First-principles data

SCAN predicts that ordered In0.5Ga0.5S in R3m has a reciprocal of the direction-averaged inverse hole effective mass of 0.382 m_0.